{"compound": "reaction Rh(acac)(cod)* → Rh(cyclo[CH2CH2CHCHCH2CHCHCH])(acac)* + H* on Rh(111) precovered with 7.6 O per nm²", "system": "1.57 nm² cell, acac: acetylacetonate, cod: 1,5-cyclooctadiene", "method": "optB88-vdW//rev-vdW-DF2", "remark": "the same calculation in rev-vdW-DF2 missed its lab check on clean surfaces' barriers; the layer rearranges into a higher form than its reference, and a lower one may exist; the layer has a lower arrangement that the search missed; the search may have missed a lower arrangement of the layer", "energy barrier for the surface reaction from the adsorbed initial state [eV]": 1.76}
{"compound": "adsorbed HCOOH splitting into adsorbed HCO and OH on Ir(211) predosed with 1.6 (Cp) per nm²", "system": "1.82 nm² cell", "method": "rev-vdW-DF2", "remark": "this method missed its lab check on clean surfaces' barriers", "energy barrier for the surface reaction from the adsorbed initial state [eV]": 0.42, "Ea,rev (from separately adsorbed products) [eV]": 1.22}